At the WC level, the point defect As(Ag)^{0} in SrAgAs [P6_3/mmc] (24-atom cell) shows a theoretical occupied-unoccupied gap of 0.170 eV.

At the DFT-PBEsol level, Hg substituting for Al (next to 1 As and 3 Sb) in Al3Sb2As [P3m1] (1 in 12) shows a theoretical occupied-unoccupied gap of 0.000 eV.

According to r2SCAN+rVV10, a neutral H interstitial in RbZn4As3 [P4/mmm] (32-atom cell) has a theoretical occupied-unoccupied gap of 0.000 eV.

At the AM05 level, the point defect H(i)^{0} in In2GaN3 [P3m1] (36-atom cell) shows a theoretical occupied-unoccupied gap of 0.000 eV.

At the DFT-PBE level, the point defect As(Si) in Ge3Si [P-3m1] (1 in 8) shows a theoretical occupied-unoccupied gap of 0.000 eV.

At the DFT (LDA) level, the point defect Sn(Sb) (site 2 of 4) in Ga3Al3As2Sb4 [P1] (1 in 8) shows a theoretical occupied-unoccupied gap of 0.000 eV.

At the DFT-PBE level, the point defect O(N) (site 1 of 4) in HfTi3AlN3 [P-3m1] (5.56% O) shows a theoretical occupied-unoccupied gap of 0.000 eV.

At the DFT (LDA) level, the point defect Al(In) (site 3 of 4) in In4GaAs2Sb3 [Cm] (1 in 12) shows a theoretical occupied-unoccupied gap of 0.000 eV.

At the PBE+D3 level, Sn substituting for As (site 1 of 3) in Ga5As3Sb2 [Cm] (1 in 9) shows a theoretical occupied-unoccupied gap of 0.000 eV.

At the DFT-PBEsol level, the point defect Sn(As) (site 5 of 6) in InGa2As3 [P3m1] (1 in 18) (remark: doubtful: the moment doesn't fit the electron count, so bands are partly filled on this k-mesh) shows a theoretical occupied-unoccupied gap of 0.000 eV.

According to r2SCAN0, the point defect Se(Cl) (next to 1 Li) in Cs2LiInCl4 [P4mm] (1 in 16) has a theoretical occupied-unoccupied gap of 2.640 eV, a M_tot per cell of 1 μ_B and a maximum local spin moment of 0.523 μ_B.

According to DFT (LDA), a neutral W vacancy (site 3 of 3) in W2S3Se [P-6m2] (36-atom cell) (remark: doubtful: the moment doesn't fit the electron count, so bands are partly filled on this k-mesh) has a theoretical occupied-unoccupied gap of 0.000 eV.